First-principles data

| Formula | Space group | Case | Theory | Remark | Result |
|---|---|---|---|---|---|
| KAu | Fm3̄m | - | LC-ωPBE | without LO-TO splitting | highest-frequency Γ mode without LO–TO splitting 95 cm^-1 |
| HfNb₄ | R3̄m | on the lattice of TiNb4 | r²SCAN+SOC | - | N(E) within ~0.2 eV of E_F 1.282 states/eV per atom |
| La3Sb2Te | P-3m1 | - | PET-OMat-S (machine-learned potential) | - | wavenumber of the lowest-lying optical phonon at the Brillouin zone centre (negative if imaginary) 65.09 cm^-1 |
| GaSbO₄ | P2/c | - | r²SCAN+D3(BJ) | - | effective mass of electrons 0.23 m_0 |
| Fr₂MoOCl₅ | I4mm | - | TPSS | doubtful: it includes the strain energy of another functional's geometry | E_f -1.62 eV atom⁻¹ |
| Cu₃Ni₂ | C2/m | - | SevenNet-l3i5 (machine-learned potential) | - | E_f 0.05 eV atom⁻¹ |
| TiCoGe | P6̄2m | +2.4% biaxial strain in the (0001) plane | PET-OMat-S (machine-learned potential) | - | strain energy per atom 8.888 meV/atom; average in-plane stress (tensile positive) 3.752 GPa |
| NO2 | Im-3 | at 3 GPa | DD-RSH-CAM | - | calculated band-gap energy 7.36 eV |